Formula	Case	Theory	Remark	Electronic part (gas phase) of the Gibbs activation barrier at 25 °C [kJ mol⁻¹]	Solvation contribution to the Gibbs free energy of activation (implicit solvent, 25 °C) [kJ mol⁻¹]	ZPE contribution to ΔG‡ at 25 °C [kJ mol⁻¹]	ΔH_therm contribution to ΔG‡(25 °C) [kJ mol⁻¹]	−TΔS‡ at 25 °C [kJ mol⁻¹]
aqueous cleavage of the Si-Ge bond of Si(OH)-Ge at a corner of a ten-atom cage cut from silicon and capped with H, as on a (111) face, with Si elsewhere (a cluster model of SiGe) by OH⁻	3 further explicit waters, etchant at 1 mol/L, direct path with no adduct	ωB97M-V/SMD//B3LYP-D4	this method missed its lab check; ωB97M-V's barriers for Ge and SiGe are far above those from measured etch rates	23.3	28.6	-0.7	-4.6	12.9